Simulation summary

We ran rVV10 on a sheet of Sb2S3 [P21/m] (2 layers) and found that its hole conductivity effective mass (directional harmonic mean) is 0.862 m_0.

When SrCa5S6 [C2/m] is calculated with PBEsol, the hole conductivity effective mass (directional harmonic mean) is 0.477 m_0, the modulus of rigidity (Hill average) is 40.25 GPa, the E_VRH is 98.66 GPa, the Poisson's ratio (Hill) is 0.226 and the polycrystalline longitudinal sound velocity is 6.277 km/s.

When MgZn3Hf4N8 [C2] is calculated with PBEsol (remark: doubtful: it relaxed to a cell whose proportions differ from the given one's by over 8%), the hole conductivity effective mass (directional harmonic mean) is 1.779 m_0, the median ħω of optical transitions is 5.940 eV and the energy relative to the composition-weighted average of ZnHfN₂ and MgHfN₂ in their I-42d forms is 1.050 meV/atom.

We ran SG4 on CsLaTe2 [R3m] and found that its hole conductivity effective mass (directional harmonic mean) is 0.583 m_0.

When KRb₂Tl₃I₆ [C2/m, monoclinic] is calculated with TPSS (remark: doubtful), the hole conductivity effective mass (directional harmonic mean) is 1.574 m_0.

We ran PBEsol on CdSrCa₃O₅ [Cm, monoclinic] (remark: doubtful) and found that its hole conductivity effective mass (directional harmonic mean) is 1.428 m_0.

We ran r2SCAN on KH2NiPO5 [Pmn21] and found that its hole conductivity effective mass (directional harmonic mean) is 2.170 m_0 and its largest atomic spin magnetic moment is 1.707 Bohr magnetons.

We ran r2SCAN on Ag₃PS₃ [R3c, rhombohedral] and found that its hole conductivity effective mass (directional harmonic mean) is 0.566 m_0.

We ran N12 on CsInF₃ [R-3, rhombohedral] and found that its hole conductivity effective mass (directional harmonic mean) is 1.561 m_0.

We ran PBEsol on Na₂CdSiSe₄ [I-4, tetragonal] and found that its hole conductivity effective mass (directional harmonic mean) is 1.050 m_0, its modulus of rigidity (Hill average) is 6.41 GPa, its E_VRH is 17.76 GPa, its C11 is 52.02 GPa and its C12 is 23.66 GPa.

We ran PBEsol on Cu₂Ga₄P₂Se₃S [C2, monoclinic] (remark: doubtful: the gap is so narrow that the bands may be inverted) and found that its hole conductivity effective mass (directional harmonic mean) is 0.139 m_0.

When Pb₇S₂Se₂Te₃ [P-1, triclinic] is calculated with HISS+SOC (remark: doubtful: the gap is so narrow that the bands may be inverted), the hole conductivity effective mass (directional harmonic mean) is 0.051 m_0.

We ran vdW-DF2 on NaLiAu2Br4 [P2/m] (remark: doubtful) and found that its hole conductivity effective mass (directional harmonic mean) is 1.387 m_0.

We ran HLE16 on GeSeTe [I2₁2₁2₁, orthorhombic] (remark: doubtful) and found that its hole conductivity effective mass (directional harmonic mean) is 2.006 m_0.

We ran r²SCAN+D4+SOC on CsKZn2As2 [P-3m1] and found that its hole conductivity effective mass (directional harmonic mean) is 0.115 m_0.

We ran r²SCAN+rVV10 on In₂SSe₂ [C2/m, monoclinic] and found that its hole conductivity effective mass (directional harmonic mean) is 0.749 m_0.